DFT results

Formula; Symmetry; Case; Theory; Remark; Result
Al on Ga's site with added F near the interface of amorphous Al2O3 on amorphous InGaZnO4; -; 2.2 Å into the amorphous InGaZnO4 from interface 1; HSE06; "one site in one model; includes a wider rearrangement of the stack; an unsure charge correction; not checked against measurements"; binding energy (positive if bound) relative to interstitial F 6.3 Å into the amorphous InGaZnO4 (Fermi level at mid-gap of amorphous InGaZnO4) 0.01 eV
C; Fd-3m; Fe migration by the interstitial mechanism, path: the lowest for long-range travel, charge 0; PBEsol; -; migration barrier 1.40 eV
hydroxylated monoclinic HfO2(-111), with 2.3 terminal OH and 2.3 bridging OH per nm²; -; Hf atom (bonded to 4 N, and to 2 O of the surface) of intact adsorbed Hf(NMe2)4, coverage 0.76 per nm²; HSE06 ΔSCF on r2SCAN+rVV10 geometries; "its lab check passed, but had no case like this; its calibration, in a metal, may not carry over; at best metastable, as a reacted form is lower; less sure for a transition metal in a compound"; core-level Hf 4f7/2 binding energy (from the vacuum level of the adsorbate-free surface, calibrated to one measured line) 20.95 eV
surface reaction Al(CH3)_ad → Al_ad + CH3_ad on Ru(0001); -; -; harmonic transition-state theory on r2SCAN+rVV10//rev-vdW-DF2; the same calculation in rev-vdW-DF2 missed its lab check on barriers; "log10 of the forward rate constant in s⁻¹ (200 °C) 3.6; log10 of the forward rate constant in s⁻¹ (300 °C) 5.0; log10 of the forward rate constant in s⁻¹ (400 °C) 5.9; log10 of the backward rate constant in s⁻¹ (300 °C, per site at unit coverages) 7.5"
rhodium aluminide; Pm-3m; B at a vacancy trap on the Rh sublattice, boron with 8 Al and 6 Rh in its coordination shell; r2SCAN; -; "vibrational energy ħω of B in the fixed host (lowest of three modes) 26 meV; vibrational energy ħω of B in the fixed host (middle of three modes) 26 meV; vibrational energy ħω of B in the fixed host (highest of three modes) 26 meV"
amorphous InZnO_x (In/Zn = 1/5); -; "Zn atom (bonded to 4 O; 2.85 Å from the defect) at interstitial H (charge -1; as a hydroxyl; nearest metals Zn at 2.3 Å, Zn at 2.3 Å, In at 2.5 Å, Zn at 2.6 Å and Zn at 2.6 Å)"; r2SCAN; "not checked against measurements; a learned potential made the glass; it may ionize in a larger cell; metals trap two of the electrons, and in HSE06 such forms are almost never as stable as charge +1; includes a lasting rearrangement of the glass; without the cell's charged background, about 0.2 eV higher per unit of positive charge; with the core hole its sign may differ"; "initial-state Zn 1s binding-energy shift (relative to its element's mean in the defect-free film) 0.29 eV; initial-state Zn 1s binding-energy shift (relative to the same atom without the defect) -0.26 eV"
substitutional Mo on one Si site 0.6 Å below the Si-terminated C54-TiSi2(111) surface; -; axes chosen so that a < b < c; rev-vdW-DF2; "this method missed its lab check on pure metals; the clean surface is partly reconstructed"; "substitution energy (Mo taken from solid Mo, Si returned to solid Si) 2.16 eV; segregation energy (from the like site 4.4 Å deep, negative if this site is favored) 0.52 eV"
gaseous AlI2; -; name: aluminium diiodide; binary-encounter-Bethe (BEB) theory on Hartree-Fock orbitals with an ωB97M-V threshold; not checked against measurements; "total electron-impact ionization cross section at 50 eV 13.9 Å²; total electron-impact ionization cross section at 70 eV 13.4 Å²; total electron-impact ionization cross section at 100 eV 12.1 Å²; total electron-impact ionization cross section at 200 eV 8.58 Å²; total electron-impact ionization cross section at 500 eV 4.63 Å²; total electron-impact ionization cross section at 1000 eV 2.71 Å²"
pristine Cu(111); -; "reaction RuCp2 → C10H9Ru* + H* (by C-H scission; RuCp2 = bis(cyclopentadienyl)ruthenium) at a full inhibitor layer of aniline (bound by aniline → C6H6N* + ½ H2; 5.4 per nm²), less one molecule per cell,, lateral cell area: 1.48 nm²"; rev-vdW-DF2//r2SCAN+rVV10; not checked against measurements; reaction energy (from the separated reactants to the adsorbed products) 2.33 eV
silicon dangling bond with two N neighbors and one O neighbor, near the interface between Si(001) and Si4O5N2; -; 4.1 Å into the amorphous Si4O5N2 from interface 1, total charge 0, reaction: Si-F + H2O → Si-OH + HF; r2SCAN; "one path at one site in one model; an end point may not be fully relaxed; the path dips below its end; the products have a lower arrangement; not checked against measurements"; "reverse barrier 0.86 eV; reaction energy (final less initial state) 0.87 eV"
Pb2ZrTiO6; R3m; Cu on Ti's site; r2SCAN; the spin is unsure; "unpaired electrons (charge -1) 2; unpaired electrons (charge -2) 1; unpaired electrons (charge -3) 0.0"
iridium; Fm-3m; Mg_Ir at the ISF on the (111) plane; r2SCAN; -; "Bader charge of Mg (on the site nearest the fault plane) 1.64 e; distance from Mg to its nearest atom (on the site nearest the fault plane) 2.723 Å; Bader charge of Mg (far from the fault) 1.64 e; distance from Mg to its nearest atom (far from the fault) 2.722 Å; relaxation volume (far from the fault) 0.6 Å³"
near-interface dangling-bond defect on a C atom bonded to three Si atoms, in SiO2 on the polar (0001)/(000-1) surfaces of 4H-SiC; -; 0.8 Å into the 4H-SiC from interface 2, the C face, (000-1), of 4H-SiC against SiO2, total charge 0, reaction: C• + H2 → C-H + H; r2SCAN + transition-state theory with a kT/h prefactor; "one path at one site in one model; the H2 is bound to the site; the released atom ends up bonded, not free; the same calculation in HSE06 missed its lab check"; "log10 of the zero-point-corrected reverse rate per second (at 125 °C) 3.7; log10 of the zero-point-corrected reverse rate per second (at 400 °C) 7.7"
amorphous 1:3:6 indium-gallium-zinc oxide; -; "O atom (neighbours Ga at 1.83 Å (which has 4 O), Zn at 2.05 Å (4 O), Zn at 2.20 Å (4 O), In at 2.24 Å (5 O); 3.28 Å from the defect) at an O vacancy (charge +2; the missing O was bonded to 1 Ga and 3 Zn; nearest metals Zn at 2.1 Å, Zn at 2.4 Å, Ga at 2.5 Å, Ga at 2.9 Å and Zn at 3.2 Å)"; HSE06 ΔSCF on r2SCAN geometries; "not checked against measurements; a learned potential made the glass; the structure isn't a minimum in HSE06; includes a lasting rearrangement of the glass; without the cell's charged background, about 0.2 eV higher per unit of positive charge"; core-level O 1s binding-energy shift (relative to its element's mean in the defect-free film) 0.13 eV
AlB2-type niobium diboride; -; -; rev-vdW-DF2; not checked against measurements; "harmonic free energy of formation at 200 °C -0.731 eV/atom; harmonic free energy of formation at 300 °C -0.729 eV/atom; harmonic free energy of formation at 400 °C -0.727 eV/atom"
a-InGaZnO4 at a low density of 5.53 g/cm³; -; "O atom (of a hydroxyl; neighbours In at 2.15 Å (which has 6 O), In at 2.19 Å (6 O), In at 2.48 Å (6 O); H at 0.964 Å; 0.96 Å from the defect) at interstitial H (charge +1; as a hydroxyl; nearest metals In at 2.6 Å, Zn at 2.7 Å, In at 2.8 Å, Ga at 3.0 Å and In at 3.1 Å)"; r2SCAN; "such values missed their lab check; a learned potential made the glass"; "quadrupole coupling C_Q of ¹⁷O -7.44 MHz; field-gradient asymmetry η 0.35"